Simulation summary

the first transition state in the aqueous cleavage of the Si-N bond of Si(NH2)2(OH)-NHSiH3 (a cluster model of silicon nitride) by water (helped by acetic acid) (3 further explicit waters, etchant at 1 mol/L, associative path; at this point: Si-O forms) was studied in B3LYP-D4/C-PCM, where its Si-N bond distance (bond to the leaving group) equals 1.711 Å, its unsigned wavenumber of the imaginary mode equals 116 cm^-1, its incipient Si–O bond length equals 2.347 Å and its angle between the incoming and leaving groups at the reaction center equals 82 degrees.
Within B3LYP-D4/C-PCM, the third intermediate in the aqueous cleavage of the Si-N bond of Si(NH2)3-NHSiH3 (a cluster model of silicon nitride) by acid hydrolysis with H3O⁺ (3 further explicit waters, etchant at 1 mol/L, associative path; at this point: adduct) is found to have a Si-N bond distance (bond to the leaving group) of 1.768 Å.